1. amorphous indium-zinc oxide (2:1 In:Zn), O atom (of a hydroxyl; neighbours In at 2.13 Å (which has 5 O), Zn at 2.25 Å (4 O), In at 2.28 Å (6 O); H at 1.018 Å; 1.02 Å from the defect) at interstitial H (charge +1; as a hydroxyl; nearest metals In at 2.5 Å, In at 2.6 Å, Zn at 2.7 Å, In at 2.8 Å and Zn at 2.9 Å): r2SCAN with a full core hole (remark: such values missed their lab check; a learned potential made the glass) chemical shift of the O K absorption edge onset vs. the same atom with the defect absent 1.86 eV, O K-edge NEXAFS centroid shift referenced to the same atom without the defect 1.24 eV
2. a-InGaZnO4 (low density, 5.53 g/cc), O atom (of a hydroxyl; neighbours In at 2.18 Å (which has 6 O), In at 2.25 Å (6 O); H at 0.967 Å; 0.97 Å from the defect) at interstitial H (charge +1; as a hydroxyl; nearest metals In at 2.7 Å, In at 2.8 Å, In at 3.0 Å, Ga at 3.2 Å and Ga at 3.3 Å): LAK with a full core hole on r2SCAN geometries (remark: such values missed their lab check; a learned potential made the glass; includes a lasting rearrangement of the glass) chemical shift of the O K absorption edge onset vs. the same atom with the defect absent 1.58 eV, O K-edge NEXAFS centroid shift referenced to the same atom without the defect 0.57 eV
3. amorphous indium-gallium oxide (2:1 In:Ga), O atom (of a hydroxyl; neighbours Ga at 1.86 Å (which has 5 O), In at 2.16 Å (5 O); H at 1.026 Å; 1.03 Å from the defect) at interstitial H (charge +1; as a hydroxyl; nearest metals In at 2.3 Å, Ga at 2.4 Å, Ga at 2.7 Å, In at 3.0 Å and In at 3.2 Å): r2SCAN with a full core hole (remark: such values missed their lab check; a learned potential made the glass) chemical shift of the O K absorption edge onset vs. the same atom with the defect absent 1.82 eV, O K-edge NEXAFS centroid shift referenced to the same atom without the defect 1.14 eV
4. amorphous indium-zinc oxide (5:1 In:Zn), O atom (of those within 4 Å) whose 1s level changes most at an O vacancy (charge +2): r2SCAN with half a core hole (remark: such values missed their lab check; a learned potential made the glass; some sites aren't minima in HSE06; some sites include a lasting rearrangement of the glass) defect-induced shift of the O K-edge XAS onset for the same atom (highest of 34 sites) 0.43 eV, 1σ dispersion of the change in onset position of the oxygen K absorption edge over 34 sites 0.40 eV, O K-edge onset shift relative to the same atom without the defect, averaged over the 4 sites bonded to 2 In and 1 Zn -0.37 eV, mean change in the O K-edge absorption threshold of each atom on introducing the defect, over the 7 O atoms bonded to 3 In -0.65 eV, O K-edge onset shift relative to the same atom without the defect, averaged over the 8 sites bonded to 3 In and 1 Zn -0.17 eV, mean change in the O K-edge absorption threshold of each atom on introducing the defect, over the 13 O atoms bonded to 4 In -0.10 eV